[HSE06 on r2SCAN geometries] crystalline InP (F-43m) containing 6.25 Sn_In impurities per hundred In sites (1.2×10²¹ cm⁻³), periodic array of neutral dopants, at the undoped r2SCAN+rVV10 lattice, no spin-orbit coupling (remark: not checked against measurements): share of the conduction band edge on Sn = 6.9 %, spin splitting of the conduction band edge (minority minus majority) = 0.102 eV